First-principles data

We ran HISS on the (001) surface of Zr6Ru5Pd [Immm] (13.8 Å film) (remark: doubtful: it includes the strain energy of another functional's geometry) and found that its surface energy is 2.35 J/m2.
When SScSe [#12] is calculated with vdW-DF3-opt2 (remark: doubtful: it includes the strain energy of another functional's geometry), the energy of formation is -1.61 eV/atom.
We ran HSE on a neutral Ba vacancy defect (Vac_Ba) (site 1 of 3) in Ba₅Ga₂Sb [#69] (32-atom supercell, referenced to the pure elements) (remark: doubtful: it includes the strain energy of another functional's geometry) and found that its defect formation energy is 0.64 eV.
We ran r²SCAN on Si substituting for As (site 4 of 4) in In7GaAs8 [P2] (1 in 16) and found that its substitution energy is 1.62 eV.